Simulation summary

Formula	System	Theory	Remark	Result
gaseous AsCl2	name: arsenic dichloride	ωB97M-V//ωB97X-D3(BJ)	a ground state's spin is unsure	energy of the relaxed anion relative to the anion at the neutral geometry -0.22 eV
gas-phase reaction ScCl3(PMe3) → ScCl3 + PMe3	-	ωB97M-V//PBE0-D3(BJ)	not checked against measurements	BDE at 298 K 147.6 kJ/mol; reaction Gibbs energy, ΔrG, at T = 298 K and p = 1 bar 101 kJ/mol; reaction Gibbs energy, ΔrG, at T = 500 K and p = 1 bar 67 kJ/mol; reaction Gibbs energy, ΔrG, at T = 700 K and p = 1 bar 33 kJ/mol
reaction of IrH(PF3)4(g) with 1/4 CH3CH2OH(g) to give Ir(s), 4 PF3(g), 1/2 CH4(g) and 1/4 H2O(g)	-	ωB97M(2) with measured sublimation enthalpies	the same calculation in ωB97M-V missed its lab check	change in enthalpy on reaction, ΔH, at 298 K 2.67 eV
amorphous In-Ga-Zn-O (In:Ga:Zn = 1:3:2)	Zn atom (neighbours O at 2.02, 2.08, 2.19 and 2.40 Å; H at 1.58 Å; nearest metal Zn at 2.81 Å; 1.58 Å from the defect) at interstitial H (charge -1; as H on metal; nearest metals Zn at 1.6 Å, Ga at 2.2 Å, Zn at 2.7 Å, Ga at 2.9 Å and In at 3.0 Å)	r²SCAN ΔSCF	not checked against measurements; a learned potential made the glass; usually not the lowest form at this charge; without the cell's charged background, about 0.2 eV higher per unit of positive charge	core-electron binding energy shift ΔCEBE of Zn 2p from the Zn mean in the defect-free film -0.26 eV
(10-14)-oriented NiCl2 surface	reaction Ni(CF3COO)* + Cl* → Ni vacancy + NiCl(CF3COO)(g) at a top Ni atom (originally bonded to 5 Cl), periodic surface cell, 1.44 nm² in area	HSE06-D3(BJ)//r²SCAN+rVV10	not checked against measurements	etch product desorption energy 3.11 eV
amorphous In-Ga-Zn-O (In:Ga:Zn = 2:1:1)	O atom (bonded to 3 In and 1 Ga at 1.83 to 2.58 Å), defect-free quenched configuration #5	HSE06 on r²SCAN geometries	such values missed their lab check; a learned potential made the glass	¹⁷O QCC (C_Q) 3.96 MHz
NbCl5 adsorbed on bare TiN(100)	coverage 0.86 per nm², intact	rev-vdW-DF2	the same calculation in r2SCAN+rVV10 missed its lab check	energy of adsorption, negative when adsorption is favorable -4.57 eV
C in place of one N atom 0.8 Å below the N-terminated ε-TaN(10-11) surface	-	r²SCAN+rVV10 on rescaled rev-vdW-DF2 geometries	the same calculation in rev-vdW-DF2 missed its lab check on pure metals; reference state: run without spin, though it may be magnetic	impurity segregation energy, E(this site) − E(same site type 4.8 Å deep) 0.31 eV